Calculated properties

Compound, Symmetry, Case, Method, Remark, Result
BN₄Sc₂Y, #139, -, r2SCAN+SOC, doubtful: it includes the strain energy of another functional's geometry, heat of formation -1.1 eV/atom
rhombohedral AlLaO₃, -, +1% biaxial strain parallel to (0001), PBE, -, strain energy 2.873 meV atom⁻¹; mean biaxial stress (tension positive) 3.971 GPa
N₂ScY, #123, -, HSE06, -, "calculated direct gap E_g,dir 0.949 eV"
HgMg₂Te₅Zn₂, #160, "R3m ordering, 12% unlike pairs", PBE, -, heat of formation -0.5 eV/atom